{"compound": "InBi", "space_group": "P-6m2", "system": "(11-20) surface, 5.1 Å film", "method": "DFT (r2SCAN)", "remark": "doubtful", "DOS within ~0.2 eV of EF [states/eV per atom]": 0.514}
{"compound": "intermetallic WCo₈", "space_group": "I4/mmm", "system": "(001) face, 5.2 Å thick layer", "method": "DFT (PBEsol)", "DOS within ~0.2 eV of EF [states/eV per atom]": 1.586, "spin polarization around the Fermi energy [%]": -72.11, "largest on-site spin moment [μB]": 1.685}
{"compound": "PdNb₂S₂Se₄", "space_group": "C2/m", "method": "DFT (r2SCAN)", "DOS within ~0.2 eV of EF [states/eV per atom]": 0.156}
{"compound": "intermetallic BaPtZn", "space_group": "P6̄m2", "system": "(112̄0) face, 4.4 Å thick layer", "method": "DFT (r2SCAN)", "remark": "doubtful", "DOS within ~0.2 eV of EF [states/eV per atom]": 0.384}
{"compound": "Y2C", "space_group": "Fd-3m", "system": "(001) surface, 10.2 Å film", "method": "MS0", "DOS within ~0.2 eV of EF [states/eV per atom]": 0.451}
{"compound": "scandium tin oxide ScSnO₂", "space_group": "R3̄m", "method": "DFT (PBEsol)", "DOS within ~0.2 eV of EF [states/eV per atom]": 0.105, "Voigt–Reuss–Hill shear modulus [GPa]": 54.60, "VRH-averaged elastic modulus E [GPa]": 143.2, "c11 [GPa]": 222.4, "c12 [GPa]": 81.04, "c13 [GPa]": 54.81}
{"compound": "intermetallic WMnFeAl", "space_group": "F4̄3m", "system": "(110) face, 10.3 Å thick layer", "method": "SOGGA", "DOS within ~0.2 eV of EF [states/eV per atom]": 0.714, "spin polarization around the Fermi energy [%]": -25.27, "largest on-site spin moment [μB]": 2.419}
{"compound": "intermetallic MgScPd₄Sn₂", "space_group": "R3̄m", "system": "(112̄0) face, 9.1 Å thick layer", "method": "DFT (r2SCAN)", "DOS within ~0.2 eV of EF [states/eV per atom]": 0.495}
{"compound": "niobium nickel arsenide Nb₄NiAs", "space_group": "P4/mcc", "system": "(101) face, 7.8 Å thick layer", "method": "mTASK", "DOS within ~0.2 eV of EF [states/eV per atom]": 0.820}
{"compound": "zirconium tin nitride Zr₃SnN", "space_group": "Cmcm", "system": "(100) face, 3.4 Å thick layer", "method": "vdW-DF2", "DOS within ~0.2 eV of EF [states/eV per atom]": 0.939}
{"compound": "intermetallic La₂PdAl₆", "system": "(10-10) film, thickness: approx. 10 Å, indexing: ordered cell, substitution: Zn for outermost Al", "method": "MS0", "DOS within ~0.2 eV of EF [states/eV per atom]": 0.522}
{"compound": "LaRhAsO", "space_group": "P4/nmm", "method": "DFT (r2SCAN)", "DOS within ~0.2 eV of EF [states/eV per atom]": 0.552}
{"compound": "intermetallic PtNi₂Cu₃", "space_group": "Cm", "system": "(010) face, 3.9 Å thick layer", "method": "DFT (PBEsol)", "DOS within ~0.2 eV of EF [states/eV per atom]": 0.975, "largest on-site spin moment [μB]": 0.740}
{"compound": "calcium yttrium hafnium arsenide Ca₃YHf₂As₆", "space_group": "C2/m", "system": "(010) face, 5.9 Å thick layer", "method": "MS0", "DOS within ~0.2 eV of EF [states/eV per atom]": 0.443}
{"compound": "intermetallic V₁₁Cr", "space_group": "Cmmm", "system": "(010) face, 12.5 Å thick layer", "method": "DFT (LDA)", "DOS within ~0.2 eV of EF [states/eV per atom]": 1.613}
{"compound": "intermetallic Ti₄Fe₅Ga", "space_group": "P4/mmm", "method": "r2SCAN+rVV10", "DOS within ~0.2 eV of EF [states/eV per atom]": 0.299}
{"compound": "intermetallic Hf₂RhZn", "space_group": "P4/mmm", "system": "(110) face, 11.6 Å thick layer", "method": "v2-sregTM", "DOS within ~0.2 eV of EF [states/eV per atom]": 0.840}
{"compound": "intermetallic ZrTiSn", "space_group": "P6̄2m", "method": "MS1", "DOS within ~0.2 eV of EF [states/eV per atom]": 0.637}
{"compound": "intermetallic Hf₄CuZn", "space_group": "P4/mmm", "system": "(110) face, 4.5 Å thick layer", "method": "vdW-DF", "DOS within ~0.2 eV of EF [states/eV per atom]": 1.305}
{"compound": "intermetallic CoSn₂", "space_group": "I4/mcm", "system": "(100) face, 12.6 Å thick layer", "method": "DFT (r2SCAN)", "DOS within ~0.2 eV of EF [states/eV per atom]": 0.646}
{"compound": "Pt3CuAl2", "space_group": "P4/mmm", "system": "(110) surface, 6.0 Å film", "method": "hybrid DFT (HSE06)", "remark": "doubtful", "DOS within ~0.2 eV of EF [states/eV per atom]": 0.388}
{"compound": "TiNi5Cu2", "space_group": "I4/mmm", "system": "(100) surface, 5.4 Å film", "method": "r2SCAN+rVV10", "DOS within ~0.2 eV of EF [states/eV per atom]": 0.847}
{"compound": "Sr₂NiO₃Cl", "space_group": "P4/nmm", "system": "(100) face, 3.8 Å thick layer", "method": "r2SCAN+rVV10", "DOS within ~0.2 eV of EF [states/eV per atom]": 0.366, "spin polarization around the Fermi energy [%]": 21.68, "largest on-site spin moment [μB]": 0.906}
{"compound": "Cu2ZrTe3", "space_group": "C2/m", "system": "(001) surface, 21.4 Å film", "method": "BEEF-vdW", "DOS within ~0.2 eV of EF [states/eV per atom]": 0.088}